Simulation summary

[r2SCAN] NiAu2Sn4 (C2/m): density of states within about 0.4 eV of the Fermi level = 0.413 states/eV per atom
[PBEsol] Ca₂Pd₂Si (Fdd2), substitutional tantalum on the calcium site, 1 in 12: density of states within about 0.4 eV of the Fermi level = 0.524 states/eV per atom
[r2SCAN] ZrFeCoIn (F4̄3m), substitutional tantalum on the zirconium site, 12.5% Ta (remark: doubtful: the average over energy may be far from the value at the Fermi level itself, and can even change the other way): density of states within about 0.4 eV of the Fermi level = 0.623 states/eV per atom
[mBEEF] Ta2NbGa2 (P4/mbm): density of states within about 0.4 eV of the Fermi level = 0.365 states/eV per atom
[r2SCAN] indium monoselenide (InSe) (Pmmn): density of states within about 0.4 eV of the Fermi level = 0.142 states/eV per atom
[HSE06] In₃Se₄ (P4̄3m), substitutional phosphorus on the selenium site, 1 in 16: density of states within about 0.4 eV of the Fermi level = 0.245 states/eV per atom
[LDA] W₃VS₅Se₃ (P3m1): density of states within about 0.4 eV of the Fermi level = 0.246 states/eV per atom
[WC] Sc₂FeCo₃ (R3̄m), substitutional hafnium on the scandium site, 1 in 8: density of states within about 0.4 eV of the Fermi level = 1.038 states/eV per atom, spin polarisation near the Fermi level = -35.04 %, net spin moment of the cell = 17.59 μB, largest spin moment on one atom = 2.229 μB
[r2SCAN] LiSr₃Ru₂O₉ (P3̄), neutral interstitial hydrogen, 45-atom cell: density of states within about 0.4 eV of the Fermi level = 0.558 states/eV per atom
[HSE06] Au₂InSn₃ (P6̄m2), substitutional antimony on the tin site (site 4 of 4), 1 in 18: density of states within about 0.4 eV of the Fermi level = 0.390 states/eV per atom
[BLYP] MgPd14Sb (P4/mmm), Cd substituting for Pd (site 1 of 5), 1 in 28: density of states within about 0.4 eV of the Fermi level = 1.041 states/eV per atom
[HSE06+D3(BJ)] ZrTiSe₃Te (Pm), neutral tellurium antisite on the selenium site (site 4 of 6), 24-atom cell: density of states within about 0.4 eV of the Fermi level = 0.178 states/eV per atom
[HISS] Y₈As₄PSe₃ (R3̄m), neutral interstitial oxygen, 32-atom cell: density of states within about 0.4 eV of the Fermi level = 0.193 states/eV per atom
[PBEsol] Sn₃Ge₅ (P4̄m2), substitutional aluminum on the germanium site (next to 2 Ge and 2 Sn), 1 in 20: density of states within about 0.4 eV of the Fermi level = 0.137 states/eV per atom
[vdW-DF2] Ti₄Nb₃Pd (Pmmm), neutral niobium monovacancy (14-fold site), 32-atom cell: density of states within about 0.4 eV of the Fermi level = 1.438 states/eV per atom
[HISS] Sc2Co2Si (P-1), neutral Si vacancy, 30-atom cell (remark: doubtful: the average over energy may be far from the value at the Fermi level itself, and can even change the other way): density of states within about 0.4 eV of the Fermi level = 0.467 states/eV per atom